| compound | space group | case | method | remark | E_vac − EF [eV] |
|---|---|---|---|---|---|
| Ti2TaNbN4 | I4/mmm | (100) surface, 8.6 Å film | DFT-PBEsol | - | 2.98 |
| orthorhombic Pd3Ag4(010) slab | #71 | t_film = 5.9 Å | DFT-HSE06 | - | 4.55 |
| cubic TaRhCoZn(110) slab | #216 | t_film = 4.2 Å | DFT-PBEsol | - | 4.68 |
| hexagonal ScRhAs(10-10) slab | #189 | t_film = 5.7 Å | r²SCAN+SOC | - | 3.64 |
| Sc6Rh5Ge | Immm | (001) surface, 20.5 Å film | r²SCAN+rVV10 | - | 3.88 |
| trigonal ZrNiAuAl(11-20) slab | #164 | t_film = 10.6 Å | SOGGA | - | 4.37 |
| Sc4SbTe3 | I4/mmm | (100) surface, 11.6 Å film | DFT-r2SCAN | - | 3.47 |
| orthorhombic HfZrN2(100) slab | #59 | t_film = 14.1 Å | DFT-PBEsol | - | 3.86 |
| NbMo2SSe5 | - | neutral S-on-Se antisite defect (SSe) (site 2 of 5) in a sheet, cell size N_atoms = 27 | HSE12 | - | 5.73 |
| tetragonal Ru2CoAl3(101) slab | #123 | t_film = 13.9 Å | mTASK | doubtful: the cells may be in different spin or electronic states, so their differences needn't come from the stated change | 3.54 |
| CaCo4Sn6 | I-42m | (001) surface, 13.9 Å film | DFT-HSE06 | - | 4.47 |
| hexagonal ZrNiSi(11-20) slab | #186 | t_film = 8.0 Å | DFT-PBEsol | - | 4.16 |